DFT results

compound  space group  theory  remark  magnetic moment per atom [μ_B/atom]
FeCa2O2F2  I4/mmm, #139  PBEsol  -  0.38
MnCd3O4  Pmmm  HSE06  not the ground state  0.62